Compound	Space group	System	Theory	Remark	Result
alpha-Al2O3	-	Fe_Al, charge +1, spin 1, about C1 symmetry, nucleus: O with 3 Al at 1.89 to 2.01 Å and 1 Fe at 1.91 Å, 1.91 Å from the atom with the most spin	r2SCAN on HSE06 geometries	-	¹⁷O nuclear quadrupole coupling e²Qq/h -4.08 MHz; net spin within the atom's Voronoi cell 0.005 electrons
gaseous B(OiPr)3	-	-	PBE0-D3(BJ)	-	B-O internuclear separation (center-ligand) 1.364 Å; central B atomic charge from intrinsic atomic orbitals 0.66 e; Bader charge of the central B atom 2.38 e
cubic Mo	Im-3m, no. 229	iron on a molybdenum site at a coherent twin boundary (CTB) on (112)	RPBE on r2SCAN geometries	not checked against measurements	E_seg at the site nearest the fault plane, negative for binding -0.016 eV; ΔE_seg (most favorable site near the fault, negative = segregation favored) -0.211 eV
gaseous tetrakis(tert-butoxo)tin (Sn(OtBu)4)	-	C atom (bonded to O and 3 C; one of 4 alike), isolated, in vacuum	r2SCAN+rVV10	-	C–O bond length 1.44 Å; r(C-C) 1.52 Å